Simulation summary

Q: What does GGA-PBEsol give for a neutral manganese monovacancy (V_Mn) (site 2 of 2) in orthorhombic Cs2Mn3Te4 (space group Ibam) (pure-element reservoirs, 36-atom supercell) (remark: not the ground state; doubtful: it relaxed to a cell whose proportions differ from the given one's by over 8%)?
A: The formation energy E_f is 0.0 eV.

Q: What does r²SCAN give for the (100) surface of tetragonal HfRuPtSi2 (space group I-4m2) (7.9 Å thick)?
A: The ⟨dNN⟩ is 2.418 Å, the slab thickness d between the centres of the outermost atoms is 6.712 Å and the separation of the closest pair of atoms is 2.306 Å.

Q: What does MACE-MPA-0 (machine-learned potential) give for a substitutional sulfur impurity at the oxygen site (S_O) (site 4 of 4) in orthorhombic K2ZnSi2O6 (space group C222_1) (1 out of 24)?
A: The substitution energy is 3.0 eV.

Task: estimate the r²SCAN result for the (010) surface of RuAgO4 (space group P-1) (4.8 Å film).
Answer: surface formation energy 0.4 J/m2